Calculated properties

| crystal | system | method | remark | NQCC C_Q for ¹⁷O [MHz] |
|---|---|---|---|---|
| a-InGaZnO₄ cooled at a rate of 3 × 10¹² K/s | O atom (bonded to 1 In, 2 Ga and 1 Zn; 3.41 Å from the defect) at an O vacancy (charge +2; the missing O was bonded to 3 In and 1 Zn; nearest metals In at 2.2 Å, In at 2.3 Å, In at 2.6 Å, Zn at 2.7 Å and Ga at 3.1 Å) | LAK on r2SCAN geometries | such values missed their lab check; a learned potential made the glass; the sign means little, as η is near 1 | 2.11 |